| formula | case | method | remark | core-level S 2p3/2 binding-energy shift (relative to S bonded to 2 C in gaseous thiophene, after adding the adsorbate-free surface's work function) [eV] |
|---|---|---|---|---|
| clean, distorted cubic TaN(100) surface | S atom (bonded to 2 C, and to Ta of the surface) of intact adsorbed thiophene, θ = 0.65 nm⁻² | PBEsol ΔSCF on r²SCAN+rVV10 geometries | not checked against measurements; the thin slab distorts; the surface is metastable, as it has a lower form; the slab is probably too thin, so it may be 0.4 eV off | -2.99 |